SrRe₂O₈ (strontium perrhenate) (P4/nnc) by r2SCAN -> mass density 4.43 g/cm^3, energy relative to competing phases -199 meV/atom, E_coh per atom 5.80 eV/atom [experimental value: SrRe2O8 (phase not stated): density = 4.95 g/cm³]
IPTe₂Zn₄ (I-4) by the Wannier-Mott model (on r²SCAN's masses and permittivity) -> exciton Bohr radius (Wannier-Mott model) 41.1 Å, Wannier-Mott exciton binding energy 0.024 eV
K₂Se₃ (potassium triselenide) (Cmc2₁) by r²SCAN+rVV10, with polar phonons by Feynman's polaron -> hole large-polaron effective mass 2.454 m0
AlB₂BiO₆ (C2) by r²SCAN+D3 -> mean atomic volume 12.6 Å3/atom
BrIZr (Pmn2₁) by rev-vdW-DF2 -> mean atomic volume 28.6 Å3/atom
Pd₃Rb₂S₄ (Fmmm) by HSE06 -> calculated band gap 2.20 eV
Na₂OSb₂Sc₂ (I4/mmm) by r²SCAN+rVV10 -> mass density 4.22 g/cm^3, energy relative to competing phases 23 meV/atom, E_coh per atom 4.29 eV/atom, D(EF) 0.05 per eV per atom
B₂NbO₆Rb (Pmn2₁) by r²SCAN with independent particles and HSE06's gap, at 589 nm -> birefringence at 589 nm (if below the direct band gap) 0.031, sub-direct-gap refractive index n(589 nm) 1.79